hexagonal perovskite cesium magnesium chloride, +1.5% uniaxial strain parallel to [0001] by PBEsol -> direction-averaged hole mass m_h (harmonic mean) 2.314 m₀
ordered Ge₀.₁₂₅Si₀.₈₇₅ [Pmm2] by GFN1-xTB (tight binding) -> direction-averaged hole mass m_h (harmonic mean) 0.284 m₀
TiSi₃O₈ [C2] by PBEsol+U (remark: doubtful) -> direction-averaged hole mass m_h (harmonic mean) 2.474 m₀
ordered Al₀.₇₅In₀.₂₅N [Cm], +0.75% uniaxial strain parallel to [010] by mBJ (remark: doubtful) -> direction-averaged hole mass m_h (harmonic mean) 1.256 m₀
SnCdMgGeO₆ [R3], under biaxial strain of -3% in the (0001) plane by r2SCAN -> direction-averaged hole mass m_h (harmonic mean) 1.698 m₀, strain energy per atom 26.11 meV/atom, half-trace of the in-plane stress tensor (compression negative) -12.81 GPa
Pb₃ZrSn₂O₉ (lead zirconium tin oxide) [Pmm2] by vdW-DF -> direction-averaged hole mass m_h (harmonic mean) 1.820 m₀
Sc₂GaAlN₄ (scandium gallium aluminum nitride) [P3m1] by LAK -> direction-averaged hole mass m_h (harmonic mean) 3.528 m₀
ordered Ga₀.₅Sc₀.₅N [P3m1] by r2SCAN+rVV10 -> direction-averaged hole mass m_h (harmonic mean) 0.672 m₀
Ba3HfZr2O9 [P4/mmm] by LDA (remark: doubtful) -> direction-averaged hole mass m_h (harmonic mean) 1.179 m₀
Zn3S2Se [I-4m2], -1.5% biaxial strain in the (001) plane, other dimensions held by LDA -> direction-averaged hole mass m_h (harmonic mean) 0.304 m₀, strain energy per atom 5.014 meV/atom, half-trace of the in-plane stress tensor (compression negative) -2.828 GPa
Al₄B₃P₇ [Cm], under biaxial strain of +1% in the (001) plane by PBE (remark: doubtful) -> direction-averaged hole mass m_h (harmonic mean) 0.344 m₀
BaPbZr₂O₆ (barium lead zirconium oxide) [Amm2] by PBEsol+U (remark: doubtful) -> direction-averaged hole mass m_h (harmonic mean) 1.624 m₀
Ge2ZrTiO8 [P2], +1.5% biaxial strain in the (001) plane, other dimensions held by r2SCAN (remark: doubtful) -> direction-averaged hole mass m_h (harmonic mean) 3.035 m₀
SnSSe [P3̄m1] by PBE+D3(BJ) -> direction-averaged hole mass m_h (harmonic mean) 0.742 m₀
NaCuCdTe₂ (sodium copper cadmium telluride) [P4̄m2] by PBEsol (remark: doubtful: the gap is so narrow that the bands may be inverted) -> direction-averaged hole mass m_h (harmonic mean) 0.126 m₀
YLuAl₂O₆ (yttrium lutetium aluminum oxide) [P3̄m1] by LDA -> direction-averaged hole mass m_h (harmonic mean) 1.218 m₀
NaLiSe2 [P63/mmc] by PBEsol -> direction-averaged hole mass m_h (harmonic mean) 0.658 m₀
InAlS₃ (indium aluminum sulfide) [P6₃/mmc] by PBE+D3(BJ) -> direction-averaged hole mass m_h (harmonic mean) 0.712 m₀, Voigt–Reuss–Hill shear modulus 32.64 GPa, modulus of elasticity (Hill average) 86.68 GPa, elastic constant C11 118.5 GPa, elastic constant C12 82.32 GPa
ordered Sn₀.₅Ge₂.₅N₄ [R3̄m], [11̄00] axis strained by +2%, remaining dimensions unchanged by PBE (remark: doubtful) -> direction-averaged hole mass m_h (harmonic mean) 0.837 m₀
ScGe₂SbS₅ [P3m1] by PBE -> direction-averaged hole mass m_h (harmonic mean) 1.256 m₀
Zn4S3Se [Pm], +1.5% uniaxial strain along [001], other dimensions held by LDA -> direction-averaged hole mass m_h (harmonic mean) 0.390 m₀, strain energy per atom 1.745 meV/atom, uniaxial stress (+ tensile, − compressive) 1.913 GPa
Ge₈S₃Se₄Te [Pm], shear strain of +3% between the [001] and [010] directions by rev-vdW-DF2 -> direction-averaged hole mass m_h (harmonic mean) 0.467 m₀, strain energy per atom 0.829 meV/atom, shear component of the stress tensor 0.371 GPa
In₂Ga₂AlAs₅ (indium gallium aluminum arsenide) [C2] by PBEsol (remark: doubtful: the gap is so narrow that the bands may be inverted) -> direction-averaged hole mass m_h (harmonic mean) 0.059 m₀
LiAu3O2 [R-3m] by PBEsol -> direction-averaged hole mass m_h (harmonic mean) 0.243 m₀
Hf₂ZrTiO₈ (hafnium zirconium titanium oxide) [I4̄2m], +2% uniaxial strain parallel to [110] by r2SCAN -> direction-averaged hole mass m_h (harmonic mean) 1.707 m₀, strain energy per atom -0.636 meV/atom, uniaxial stress (+ tensile, − compressive) -0.262 GPa
ordered In₀.₅Ga₁.₅O₃ [Cm], -1% uniaxial strain parallel to [100] by vdW-DF2 (remark: doubtful) -> direction-averaged hole mass m_h (harmonic mean) 3.735 m₀
SnCdGe₂O₇ [C2], under biaxial strain of -2.4% in the (001) plane by LDA -> direction-averaged hole mass m_h (harmonic mean) 2.485 m₀, strain energy per atom 6.984 meV/atom, half-trace of the in-plane stress tensor (compression negative) -3.816 GPa
indium monoselenide, isolated sheet, isotropic in-plane strain of -1.5% by PBE -> direction-averaged hole mass m_h (harmonic mean) 4.994 m₀, strain energy per atom 3.291 meV/atom, average in-plane stress (tensile positive) -1.002 N/m
SnMgSiO₅ [Amm2], +0.8% uniaxial strain parallel to [001] by PBE (remark: doubtful) -> direction-averaged hole mass m_h (harmonic mean) 2.815 m₀
Hf₂Ba₂N₃Cl₃ [P4̄m2] by LDA (remark: doubtful: the gap is so narrow that the bands may be inverted) -> direction-averaged hole mass m_h (harmonic mean) 0.590 m₀
ZnBeSeTe [P3m1] by LDA+SOC -> direction-averaged hole mass m_h (harmonic mean) 0.234 m₀
antifluorite dimagnesium carbide, -2.4% uniaxial strain parallel to [001] by r2SCAN+D4 -> direction-averaged hole mass m_h (harmonic mean) 0.439 m₀, strain energy per atom 7.555 meV/atom, uniaxial stress (+ tensile, − compressive) -7.760 GPa